{"compound": "non-crystalline InGaZnO4 carrying 6.9 OH per nm² of surface", "system": "surface Ga atom (bonded to 5 O; 4.4 Å below the adsorbate-free surface's top heavy atom) beside reacted SiMe3Cl (split into C3H9Si (on O) and Cl (on In)), coverage 0.86 × 10¹⁴ cm⁻²", "method": "HSE06 ΔSCF on r2SCAN+rVV10 geometries", "remark": "its lab check passed, but had no case like this; one small patch, and a learned potential made the glass; the surface is metastable, as it has a lower form; its calibration, in a metal, may not carry over; other products may be lower", "core-level Ga 2p3/2 binding energy (from the vacuum level of the adsorbate-free surface, calibrated to one measured line) [eV]": 1122.20}
{"compound": "pristine molybdenum (110) substrate", "system": "Ga atom (bonded to 3 C, and to 3 Mo of the surface) of intact adsorbed GaMe3, coverage 0.89 × 10¹⁴ cm⁻²", "method": "RPBE ΔSCF on r2SCAN+rVV10 geometries", "remark": "its lab check passed, but had no case like this; its calibration, in a metal, may not carry over; at best metastable, as a reacted form is lower", "core-level Ga 2p3/2 binding energy (from the Fermi level, calibrated to one measured line) [eV]": 1116.13}
{"compound": "GaAs(100)-(2×2), ending in As dimers with one H each", "system": "surface Ga atom (bonded to 4 As; 1.6 Å below the surface's top heavy atom; one of 8 alike)", "method": "HSE06 ΔSCF on r2SCAN+rVV10 geometries", "remark": "its lab check passed, but had no case like this; its calibration, in a metal, may not carry over", "core-level Ga 2p3/2 binding energy (from the vacuum level, calibrated to one measured line) [eV]": 1121.60}
{"compound": "bare (010) β-Ga2O3", "system": "surface Ga atom (bonded to 3 O, and to N of the adsorbate; 0.1 Å below the adsorbate-free surface's top heavy atom) beside the adsorbed product of the step SiMe3(NMe2) → SiMe3* + NMe2*, coverage 0.73 × 10¹⁴ cm⁻²", "method": "r2SCAN ΔSCF on r2SCAN+rVV10 geometries", "remark": "its lab check passed, but had no case like this; the surface is metastable, as it has a lower form; its calibration, in a metal, may not carry over; the product may have lower forms", "core-level Ga 2p3/2 binding energy (from the vacuum level of the adsorbate-free surface, calibrated to one measured line) [eV]": 1122.85}
{"compound": "dimerized Si(100) (2×1) with a monolayer of Cl, one on each dimer atom", "system": "Ga atom (in C2H6Ga; bonded to 2 C, and to Cl of the surface) of reacted GaMe3 (split into C2H6ClGa (with Cl from the slab, with no bond to the surface) and CH3 (on Si)), coverage 0.85 × 10¹⁴ cm⁻²", "method": "r2SCAN ΔSCF on r2SCAN+rVV10 geometries", "remark": "its lab check passed, but had no case like this; its calibration, in a metal, may not carry over; other products may be lower", "core-level Ga 2p3/2 binding energy (from the vacuum level of the adsorbate-free surface, calibrated to one measured line) [eV]": 1123.19}
{"compound": "bare (10-10) face of GaN", "method": "PBEsol ΔSCF on r2SCAN+rVV10 geometries", "remark": "its lab check passed, but had no case like this; its calibration, in a metal, may not carry over", "core-level Ga 2p3/2 binding energy (interior line, about 5 Å deep, from the vacuum level, calibrated to one measured line) [eV]": 1121.49}
{"compound": "non-crystalline SiO2 carrying 4.1 OH per nm² of surface", "system": "Ga atom (in CH3Ga; bonded to C, and to 2 O of the surface) of the adsorbed product of the step O-H* + O-GaMe2* → (O)2GaMe* + CH4 (earlier: GaMe3 binds at O-H and loses Me as CH4), coverage 0.69 × 10¹⁴ cm⁻²", "method": "HSE06 ΔSCF on r2SCAN+rVV10 geometries", "remark": "its lab check passed, but had no case like this; one small patch, and a learned potential made the glass; the surface is metastable, as it has a lower form; its calibration, in a metal, may not carry over; the product may have lower forms", "core-level Ga 2p3/2 binding energy (from the vacuum level of the adsorbate-free surface, calibrated to one measured line) [eV]": 1124.35}
{"compound": "bare CoSi2(111), ending in a Si-Co-Si trilayer", "system": "Ga atom (in C4H10Ga; bonded to 2 C, and to Co and Si of the surface) of reacted GaEt3 (split into C4H10Ga (on Co and Si) and C2H5 (on Si)), coverage 0.91 per nm²", "method": "RPBE ΔSCF on r2SCAN+rVV10 geometries", "remark": "its lab check passed, but had no case like this; its calibration, in a metal, may not carry over; other products may be lower", "core-level Ga 2p3/2 binding energy (from the Fermi level, calibrated to one measured line) [eV]": 1115.86}
{"compound": "clean NiSi(010) (Pnma setting, b the shortest axis)", "system": "Ga atom (in CH3Ga; bonded to C, and to 2 Ni and 2 Si of the surface) of reacted GaMe3 (split into CH3Ga (on Ni and Si) and 2 × CH3 (on Si)), coverage 0.89 × 10¹⁴ cm⁻²", "method": "r2SCAN ΔSCF on r2SCAN+rVV10 geometries", "remark": "its lab check passed, but had no case like this; the thin slab distorts; the surface is metastable, as it has a lower form; its calibration, in a metal, may not carry over; other products may be lower", "core-level Ga 2p3/2 binding energy (from the Fermi level, calibrated to one measured line) [eV]": 1116.17}